| formula | system | functional | remark | infrared intensity (per cell, field normal to the surface) [km/mol] |
|---|---|---|---|---|
| β-Si$_3$N$_4$(0001) covered with NH$_2$ (6.0 nm⁻²) and NH (6.0 nm⁻²) | band of the antisymmetric N-H stretch of weakly hydrogen-bonded NH2 bonded to Si (2 modes per cell) at the reacting site after the step N-H* + HfBr4 → N-HfBr3* + HBr, 1.5 nm² cell | rev-vdW-DF2 | not checked against measurements; the product may have lower forms | 0.2 |